Calculated properties

K₂Ni₂USe₄ (space group P-1, no. 2) was studied in r2SCAN, where its current spin polarization equals 100 %.